DFT results

TM run on (0001) Ca2Pd6Sn surface (space group P-3m1), t_film = 6.0 Å finished: work function Φ = 4.44 eV
HSE06 run on (110) WCu4Al3 surface (space group P4/mmm), t_film = 9.7 Å finished: work function Φ = 4.39 eV
PBEsol run on (001) MnRhP surface (space group Pnma), t_film = 7.0 Å finished: work function Φ = 4.47 eV
HSE06 run on (001) CoPt surface (space group P4/nmm), t_film = 21.7 Å (remark: doubtful) finished: work function Φ = 5.31 eV
PBEsol+D4 run on (110) B1 AmP surface, t_film = 10.0 Å finished: work function Φ = 3.27 eV
HSE06 run on Zn2Al7 (space group P-31m), (10-10) surface, 16.9 Å film finished: work function Φ = 4.04 eV
r²SCAN+D3(BJ) run on Sc3CP (space group Cmcm), (110) surface, 6.6 Å film finished: work function Φ = 3.32 eV
PBEsol run on (110) RhPd4Ni4 surface (space group I4/mmm), t_film = 5.6 Å finished: work function Φ = 5.00 eV
HSE12s run on Pd4Au3Sn (space group I4/mmm), (100) surface, 10.4 Å film finished: work function Φ = 4.80 eV
rVV10 run on (001) Ti6CN3 surface (space group P21/m), t_film = 8.3 Å finished: work function Φ = 3.88 eV
HSE06 run on (110) Hf2Zr3C2N3 surface (space group I4/mmm), t_film = 9.2 Å finished: work function Φ = 2.46 eV
PBEsol run on (010) BaRh2Si2 surface (space group P21/c), t_film = 13.3 Å finished: work function Φ = 3.58 eV